Calculated properties

## ordered Ge0.5Si2.5N4 in No. 82, neutral Si monovacancy (site 1 of 2), 28-atom supercell
r2SCAN meta-GGA results
remark: doubtful: the cell isn't fully relaxed
net spin magnetization integrated over the cell: 4 Bohr magnetons
largest on-site spin moment: 0.547 Bohr magnetons

## Ga2Al3P2Sb3 in No. 160, neutral P monovacancy (site 2 of 2), 40-atom supercell
DFT (PBEsol) results
remark: doubtful
net spin magnetization integrated over the cell: 0.173 Bohr magnetons
largest on-site spin moment: 0.015 Bohr magnetons

## ZnTiNb2O8 in No. 3, neutral Ti-on-Nb antisite (4-fold site), 24-atom supercell
DFT (PBEsol) results
net spin magnetization integrated over the cell: 1 Bohr magnetons

## Rb2CuVS4 in No. 70, Ti on the vanadium site, 1 of 4 replaced
r2SCAN meta-GGA results
net spin magnetization integrated over the cell: 0.985 Bohr magnetons
largest on-site spin moment: 0.152 Bohr magnetons

## ordered Mg0.125Cd0.875Te in No. 121, vanadium on the Cd site (site 3 of 3), 1 of 14 replaced
DFT (PBEsol) results
net spin magnetization integrated over the cell: 2.926 Bohr magnetons
largest on-site spin moment: 2.486 Bohr magnetons

## CuAu-ordered CuInS2, Bi on the S site, 1 of 16 replaced
DFT-LDA results
remark: doubtful: the moment doesn't fit the electron count, so bands are partly filled on this k-mesh
net spin magnetization integrated over the cell: 0.777 Bohr magnetons
largest on-site spin moment: 0.156 Bohr magnetons

## MnAl2 in No. 63
r2SCAN meta-GGA results
net spin magnetization integrated over the cell: 28.33 Bohr magnetons
largest on-site spin moment: 2.741 Bohr magnetons

## Ga3Al3AsSb5 in No. 156, neutral Ga-on-Sb antisite (site 1 of 5), 36-atom supercell
DFT (PBEsol) results
remark: doubtful: the moment doesn't fit the electron count, so bands are partly filled on this k-mesh
net spin magnetization integrated over the cell: 0.861 Bohr magnetons
largest on-site spin moment: 0.068 Bohr magnetons

## ordered Mg0.75Zn0.25O in No. 8, Li on the Mg site (site 1 of 3), 1 of 12 replaced
DFT-LDA results
net spin magnetization integrated over the cell: 0.960 Bohr magnetons
largest on-site spin moment: 0.154 Bohr magnetons

## RbGdTe4 in P4/nbm, Zr substituting for Gd, 1 in 4
r2SCAN meta-GGA results
net spin magnetization integrated over the cell: 22 Bohr magnetons
largest on-site spin moment: 7.135 Bohr magnetons

## RbCrS2O8 in No. 147, N on the O site (4-fold site), 1 of 24 replaced
r2SCAN meta-GGA results
remark: doubtful
net spin magnetization integrated over the cell: 8 Bohr magnetons

## Cd2Zn2SSe3 in No. 156, Bi on the Se site (next to 4 Zn), 1 of 12 replaced
r2SCAN meta-GGA results
remark: doubtful: the moment doesn't fit the electron count, so bands are partly filled on this k-mesh
net spin magnetization integrated over the cell: 0.778 Bohr magnetons
largest on-site spin moment: 0.194 Bohr magnetons

## wurtzite-stannite Cu2HgSiS4, Nb on the Si site, 1 of 4 replaced
DFT (PBEsol) results
remark: doubtful: two programs disagree under PBEsol
net spin magnetization integrated over the cell: 0.926 Bohr magnetons
largest on-site spin moment: 0.380 Bohr magnetons

## MgZn5S5Te in No. 156, neutral Zn monovacancy (site 2 of 5), 48-atom supercell
DFT-LDA results
remark: doubtful
net spin magnetization integrated over the cell: 0.222 Bohr magnetons
largest on-site spin moment: 0.123 Bohr magnetons

## MgBi2O6 in P42/mnm, Co substituting for Mg, 1 in 4
r2SCAN meta-GGA results
remark: doubtful: the moment doesn't fit the electron count, so bands are partly filled on this k-mesh
net spin magnetization integrated over the cell: 3.333 Bohr magnetons
largest on-site spin moment: 2.782 Bohr magnetons

## Mg4HfSnO8 in No. 216, In on the Sn site, 1 of 4 replaced
HSE06 hybrid DFT results
net spin magnetization integrated over the cell: 1 Bohr magnetons

## Mn2GeBr6 in No. 12, Te on the Br site (next to 2 Ge and 1 Mn), 1 of 24 replaced
rVV10 results
net spin magnetization integrated over the cell: 39 Bohr magnetons
largest on-site spin moment: 4.511 Bohr magnetons

## CsFeS2O8 in No. 147, N on the O site (2-fold site), N doping level: 4.17%
r2SCAN meta-GGA results
remark: not the ground state
net spin magnetization integrated over the cell: 14 Bohr magnetons
largest on-site spin moment: 4.116 Bohr magnetons

## H4CuBO4Cl in P4/n, Al substituting for B, 1 in 4
r2SCAN meta-GGA results
net spin magnetization integrated over the cell: 4 Bohr magnetons
largest on-site spin moment: 0.746 Bohr magnetons

## Ba6PtS5 in C2/m, Cl substituting for S (site 3 of 3), 1 in 15
r²SCAN+rVV10 results
remark: doubtful: the moment doesn't fit the electron count, so bands are partly filled on this k-mesh
net spin magnetization integrated over the cell: 0.623 Bohr magnetons
largest on-site spin moment: 0.014 Bohr magnetons

## Rb4In2S5 in No. 2, Zn on the In site (site 2 of 2), 1 of 8 replaced
r2SCAN meta-GGA results
net spin magnetization integrated over the cell: 1 Bohr magnetons
largest on-site spin moment: 0.391 Bohr magnetons

## Ga3Al5P4As4 in No. 160, neutral P monovacancy (site 3 of 4), 48-atom supercell
mTASK results
remark: doubtful
net spin magnetization integrated over the cell: 1 Bohr magnetons

## Mg4CdZn3O8 in No. 6, neutral Zn monovacancy (site 3 of 3), 32-atom supercell
DD-RSH-CAM results
net spin magnetization integrated over the cell: 2 Bohr magnetons
largest on-site spin moment: 0.611 Bohr magnetons

## Ge2Bi2Te5 in R3m, In substituting for Ge (site 2 of 2), 1 in 8
r²SCAN+rVV10 results
net spin magnetization integrated over the cell: 0.917 Bohr magnetons
largest on-site spin moment: 0.106 Bohr magnetons

## KNaLaNbO5 in P4/nmm, Hf substituting for Nb, 1 in 4
optPBE-vdW results
net spin magnetization integrated over the cell: 1 Bohr magnetons
largest on-site spin moment: 0.080 Bohr magnetons

## Rb2CdSe2O6 in No. 166, P on the O site, 1 of 24 replaced
r²SCAN+D4 results
net spin magnetization integrated over the cell: 1 Bohr magnetons
largest on-site spin moment: 0.432 Bohr magnetons

## Fe2TiO5 in No. 15, Co on the Fe site, 1 of 8 replaced
DFT (PBEsol) results
net spin magnetization integrated over the cell: 1 Bohr magnetons
largest on-site spin moment: 3.353 Bohr magnetons

## CrAs2 in No. 34, neutral O interstitial, 36-atom supercell
HSE06 hybrid DFT results
remark: doubtful
net spin magnetization integrated over the cell: 0.250 Bohr magnetons
largest on-site spin moment: 2.975 Bohr magnetons

## Ba2TiSnO6 in No. 225, neutral native Ti interstitial, 40-atom supercell
DFT (PBEsol) results
net spin magnetization integrated over the cell: 1.983 Bohr magnetons
largest on-site spin moment: 0.648 Bohr magnetons

## Li5NbO5 in No. 15, neutral Li-on-Nb antisite, 44-atom supercell
WC results
net spin magnetization integrated over the cell: 4 Bohr magnetons
largest on-site spin moment: 0.503 Bohr magnetons

## akimotoite (MgSiO3) in R-3, Ru substituting for Si, 1 in 14
BLYP results
net spin magnetization integrated over the cell: 2 Bohr magnetons
largest on-site spin moment: 1.366 Bohr magnetons

## W2SSe2Te in P3m1, neutral W vacancy (next to 3 Se and 3 Te), 24-atom cell
mBEEF results
remark: doubtful: the moment doesn't fit the electron count, so bands are partly filled on this k-mesh
net spin magnetization integrated over the cell: 0.751 Bohr magnetons
largest on-site spin moment: 0.123 Bohr magnetons